Computed values

DFT (r2SCAN) gives monoclinic Ba₂InGaO₅ (Cm) (+0.5% biaxial strain parallel to (001)) a volume of 16.2 Å³ per atom.

SevenNet-l3i5 (machine-learned potential) gives cubic KMgCl₃ (potassium magnesium trichloride) (Pm3̄m) a volume of 25.4 Å³ per atom.

DFT (LDA) gives 1T-vanadium(IV) sulfide (P3̄m1) a volume of 15.4 Å³ per atom.

PET-MAD-S 1.6+D3(BJ) (machine-learned potential) gives orthorhombic ZrNAt (Pmmn) a volume of 25.1 Å³ per atom.